Computed values

compound	case	functional	closest Mo···Mo contact between the adsorbed molecule and the surface [Å]	z(Mo, precursor) − z(top heavy atom, undisturbed layer) [Å]	Q_Bader(adsorbate) [e]
bare (110) face of molybdenum	MoO2Cl2 adsorbed on a full inhibitor layer of methoxytrimethylsilane (bound by SiMe3(OMe) → SiC4H11O* + ½ H2; 2.6 per nm²), less one molecule per cell,, 1.54 nm² cell	r2SCAN+rVV10	2.41	-3.0	-2.36